According to r2SCAN, the (001) surface of NiBaGe [Cmce] (3.9 Å film) has a conduction band minimum below the vacuum level of 3.76 eV.
According to r2SCAN+rVV10, the (001) surface of Fe$_{2}$GeO$_{5}$ [Cmcm] (14.2 Å film) has a conduction band minimum below the vacuum level of 6.40 eV.
According to r2SCAN, the (100) surface of AmOCl [P4/nmm] (7.9 Å film) has a conduction band minimum below the vacuum level of 4.10 eV.
At the HSE06 level, the (100) surface of SnCs$_{2}$Br$_{4}$I$_{2}$ [I4/mmm] (4.0 Å film) shows a conduction band minimum below the vacuum level of 4.27 eV.
According to HISS+SOC, the (001) surface of PdCs$_{2}$H$_{2}$ [Pnnm] (13.6 Å film) has a conduction band minimum below the vacuum level of 0.99 eV.
At the r2SCAN level, the (010) surface of GdNbO4 [C2/c] (16.5 Å film) shows a conduction band minimum below the vacuum level of 3.47 eV.
At the v2-sregTM level, a slab model of the (100) surface of AlInSrTe$_{4}$ (about 12 Å thick (on the ordered crystal's own axes), with Se for the outermost Te) shows a conduction band minimum below the vacuum level of 4.15 eV.
According to HISS, the (110) surface of AgScBaS$_{2}$Se [Cmcm] (11.5 Å film) has a conduction band minimum below the vacuum level of 2.53 eV.
According to WC, the (010) surface of Ga$_{5}$NPAs$_{3}$ [Imm2] (7.6 Å film) has a conduction band minimum below the vacuum level of 4.51 eV.
At the PBEsol level, the (11$\bar{2}$0) surface of ZnBeMgTe$_{3}$ [P3m1] (6.4 Å film) shows a conduction band minimum below the vacuum level of 3.85 eV.
According to HSEsol, a 2D form of CaFAt [P4/nmm] (2 layers) has a conduction band minimum below the vacuum level of 2.42 eV.
According to r2SCAN, the (001) surface of EuSnF7 [P21] (8.1 Å film) has a conduction band minimum below the vacuum level of 8.64 eV.
At the HSE12s level, the (010) surface of Nb$_{2}$CaO$_{6}$ [C2/m] (7.6 Å film) shows a conduction band minimum below the vacuum level of 2.43 eV.
According to r2SCAN, the (100) surface of BaSrCdPBi [Cmc2$_{1}$] (6.9 Å film) has a conduction band minimum below the vacuum level of 3.12 eV.
According to HSE06, the (11$\bar{2}$0) surface of ZnHg$_{2}$STe$_{2}$ [P3m1] (6.5 Å film) has a conduction band minimum below the vacuum level of 4.02 eV.
At the r2SCAN level, the (0001) surface of YAgSSe [R-3m] (10.9 Å film) shows a conduction band minimum below the vacuum level of 4.38 eV.